DFT results

Crystal & Symmetry & Case & Theory & Remark & Substitutional energy [eV] \\
\hline
Al4ZnNi & I422 & copper dopant on a nickel site, substitution level 1/4 & LDA & doubtful: it includes the strain energy of another functional's geometry & 0.9 \\